Calculated properties

Mo(C<sub>6</sub>H<sub>6</sub>)(CO)<sub>3</sub>/Mo(110)
functional: rev-vdW-DF2
remark: this method missed its lab check on binding energies
Gibbs adsorption energy within the harmonic approximation at 200 °C and 10 Pa: -3.78 eV
Gibbs adsorption energy within the harmonic approximation at 300 °C and 10 Pa: -3.44 eV
Gibbs adsorption energy within the harmonic approximation at 400 °C and 10 Pa: -3.11 eV

I2* on Si-terminated t-WSi<sub>2</sub>(112)
functional: r²SCAN+rVV10//rev-vdW-DF2
remark: the same calculation in rev-vdW-DF2 missed its lab check on binding energies; some starts fell apart, so it may be short-lived
Gibbs adsorption energy within the harmonic approximation at 200 °C and 10 Pa: -0.23 eV
Gibbs adsorption energy within the harmonic approximation at 300 °C and 10 Pa: 0.00 eV
Gibbs adsorption energy within the harmonic approximation at 400 °C and 10 Pa: 0.23 eV

NO adsorbed on Al/Rh-terminated RhAl(110)
functional: r²SCAN+rVV10//rev-vdW-DF2
remark: the same calculation in rev-vdW-DF2 missed its lab check on binding energies
Gibbs adsorption energy within the harmonic approximation at 200 °C and 10 Pa: -0.45 eV
Gibbs adsorption energy within the harmonic approximation at 300 °C and 10 Pa: -0.21 eV
Gibbs adsorption energy within the harmonic approximation at 400 °C and 10 Pa: 0.02 eV

CH3NHCHCH2 adsorbed on Rh(111)
functional: RPBE//rev-vdW-DF2
remark: the same calculation in rev-vdW-DF2 missed its lab check on binding energies
Gibbs adsorption energy within the harmonic approximation at 200 °C and 10 Pa: 0.70 eV
Gibbs adsorption energy within the harmonic approximation at 300 °C and 10 Pa: 0.99 eV
Gibbs adsorption energy within the harmonic approximation at 400 °C and 10 Pa: 1.27 eV

Al(CH3CH(CH2)CH3)2(dmap) adsorbed on Al-terminated θ-CuAl2(001), dmap: 1-dimethylamino-2-propoxide
functional: r²SCAN+rVV10//rev-vdW-DF2
remark: the same calculation in rev-vdW-DF2 missed its lab check on binding energies
Gibbs adsorption energy within the harmonic approximation at 200 °C and 10 Pa: -0.23 eV
Gibbs adsorption energy within the harmonic approximation at 300 °C and 10 Pa: 0.08 eV
Gibbs adsorption energy within the harmonic approximation at 400 °C and 10 Pa: 0.39 eV

HCHO on Si-terminated CoSi<sub>2</sub>(111)
functional: optB88-vdW//rev-vdW-DF2
remark: the same calculation in rev-vdW-DF2 missed its lab check on binding energies
Gibbs adsorption energy within the harmonic approximation at 200 °C and 10 Pa: 0.11 eV
Gibbs adsorption energy within the harmonic approximation at 300 °C and 10 Pa: 0.37 eV
Gibbs adsorption energy within the harmonic approximation at 400 °C and 10 Pa: 0.63 eV

Al(C<sub>2</sub>H<sub>5</sub>)F<sub>2</sub> on Al-terminated RuAl(100)
functional: optB88-vdW//rev-vdW-DF2
remark: the same calculation in rev-vdW-DF2 missed its lab check on binding energies
Gibbs adsorption energy within the harmonic approximation at 200 °C and 10 Pa: -1.16 eV
Gibbs adsorption energy within the harmonic approximation at 300 °C and 10 Pa: -0.88 eV
Gibbs adsorption energy within the harmonic approximation at 400 °C and 10 Pa: -0.59 eV

CHCCHCO/Ru(10-11)
functional: rev-vdW-DF2
remark: this method missed its lab check on binding energies
Gibbs adsorption energy within the harmonic approximation at 200 °C and 10 Pa: -3.67 eV
Gibbs adsorption energy within the harmonic approximation at 300 °C and 10 Pa: -3.34 eV
Gibbs adsorption energy within the harmonic approximation at 400 °C and 10 Pa: -3.02 eV

Hdmap adsorbed on Ni/Si-terminated NiSi(111), Hdmap: 1-dimethylamino-2-propanol
functional: optB88-vdW//rev-vdW-DF2
remark: the same calculation in rev-vdW-DF2 missed its lab check on binding energies
Gibbs adsorption energy within the harmonic approximation at 200 °C and 10 Pa: 0.02 eV
Gibbs adsorption energy within the harmonic approximation at 300 °C and 10 Pa: 0.30 eV
Gibbs adsorption energy within the harmonic approximation at 400 °C and 10 Pa: 0.58 eV

SiI<sub>3</sub>N(CH<sub>3</sub>)<sub>2</sub> on Si-terminated Mo<sub>5</sub>Si<sub>3</sub>(110)
functional: optB88-vdW//rev-vdW-DF2
remark: the same calculation in rev-vdW-DF2 missed its lab check on binding energies
Gibbs adsorption energy within the harmonic approximation at 200 °C and 10 Pa: 0.31 eV
Gibbs adsorption energy within the harmonic approximation at 300 °C and 10 Pa: 0.60 eV
Gibbs adsorption energy within the harmonic approximation at 400 °C and 10 Pa: 0.89 eV

SiH<sub>4</sub> on Si-terminated NbSi<sub>2</sub>(10-12)
functional: r²SCAN+rVV10//rev-vdW-DF2
remark: the same calculation in rev-vdW-DF2 missed its lab check on binding energies; some starts fell apart, so it may be short-lived
Gibbs adsorption energy within the harmonic approximation at 200 °C and 10 Pa: 0.24 eV
Gibbs adsorption energy within the harmonic approximation at 300 °C and 10 Pa: 0.48 eV
Gibbs adsorption energy within the harmonic approximation at 400 °C and 10 Pa: 0.72 eV

AlF<sub>3</sub> on Al-terminated Al<sub>3</sub>Ta(110)
functional: r²SCAN+rVV10//rev-vdW-DF2
remark: the same calculation in rev-vdW-DF2 missed its lab check on binding energies
Gibbs adsorption energy within the harmonic approximation at 200 °C and 10 Pa: -1.41 eV
Gibbs adsorption energy within the harmonic approximation at 300 °C and 10 Pa: -1.16 eV
Gibbs adsorption energy within the harmonic approximation at 400 °C and 10 Pa: -0.91 eV